optB88-vdW predicts that TiN in R3m, rhombohedral has a DOS near EF (about ±0.2 eV) of 0.224 states/eV per atom and a mean Fermi speed of 2.563 10⁵ m/s.